Simulation summary

rev-vdW-DF2//r²SCAN+rVV10 predicts that GaMe3 adsorbed on α-quartz SiO2(0001) with 9.7 geminal silanols per nm² (molecular adsorbate, areal density 0.70 nm⁻²) (remark: the same calculation in r2SCAN+rVV10 missed its lab check) has an adsorbate binding energy Eb (more negative = stronger binding) of -0.52 eV.
r²SCAN predicts that a Zn atom (bonded to 5 O; 2.96 Å from the defect) at interstitial H (charge -1; as a hydroxyl; nearest metals Zn at 2.4 Å, In at 2.4 Å, In at 2.8 Å, Zn at 3.0 Å and In at 3.0 Å) in a-In-Zn-O (cation ratio In:Zn = 1:2) (remark: not checked against measurements; a learned potential made the glass; it may ionize in a larger cell; metals trap two of the electrons, and in HSE06 such forms are almost never as stable as charge +1; without the cell's charged background, about 0.2 eV higher per unit of positive charge; with the core hole its sign may differ) has a Zn 1s binding energy shift in the initial-state approximation, relative to the Zn mean in the pristine film of -0.59 eV and an initial-state contribution to the Zn 1s binding energy shift, referenced to the same atom with no defect present of 0.11 eV.
ωB97M-V//ωB97X-D3(BJ) gives the gas-phase dissociative electron attachment e⁻ + WOCl4(NHMe2) → WCl4(NHMe2)⁻ + O (remark: not checked against measurements) a thermochemical reaction threshold ΔE(0 K) of 3.34 eV.
B2GP-PLYP-D3(BJ)//ωB97X-D3(BJ) predicts that the gas-phase ion-pair formation e⁻ + Hf(tBu)Cl3 → HfCl3⁻ + tBu⁺ + e⁻ (remark: not checked against measurements) has a thermochemical reaction threshold ΔE(0 K) of 8.45 eV.
ωB97X-D3(BJ) predicts that the gas-phase reaction Ru(C2H5)Cp(CO)2 + cyclo[NHSiH2NHSiH2] → Ru(NHSiH2NHSiH2CH2CH3)Cp(CO)2 (second reactant: a molecular model of a silazane ring of two Si; surface modeled: silicon nitride) has a Ru–C interatomic distance for the bond that reacts in the first reactant of 2.13 angstrom, a Mayer bond order in reactant 1 of the Ru–C bond involved in the reaction of 0.91 and a Hirshfeld partial charge on the Ru atom of the first reactant of 0.33 e.
ωB97X-D3(BJ) predicts that the gas-phase reaction WF6 + Si(OCH3)(OSiH3)3 → W(OSi(OSiH3)3)F5 + CH3F (second reactant: a molecular model of a methoxy group; surface modeled: silica) has a W–F interatomic distance for the bond that reacts in the first reactant of 1.84 angstrom, a Mayer bond order in reactant 1 of the W–F bond involved in the reaction of 1.09, a Hirshfeld partial charge on the W atom of the first reactant of 0.99 e, a d(C–O) of the reacting bond in the second reactant of 1.42 angstrom, a MBO(C–O) for the reacting bond in the second reactant of 0.87 and a Hirshfeld charge of the carbon atom in the second reactant of -0.02 e.
rev-vdW-DF2 gives Rh(CH2CHCH2)2* ⟶ Rh(CH2CHCH2)(CH2CCH2)* + H* at the Si-terminated (011) facet of RhSi (MnP structure type, lattice constants b < a < c) (remark: the barrier may be too low, as DFT didn't follow the whole path) a length of the breaking C-H bond in the transition state of 1.66 angstrom, an imaginary frequency of the transition state (magnitude, rigid slab) of 651 1/cm, a net QTAIM charge on the adsorbate in the transition state of -1.17 e and a ZPE correction to Ea,fwd of -0.15 eV.
HSE06 on r²SCAN+rVV10 geometries predicts that the (11-20)-oriented 180° domain wall in Zn0.917Ca0.083O with the wurtzite structure (armchair IDB, one random alloy configuration, 240 sites) (remark: not checked against measurements) has a σDW of 147 mJ/m² and a mean barrier for uniform one-step translation of the domain wall without kinks or nuclei of 114 mJ/m².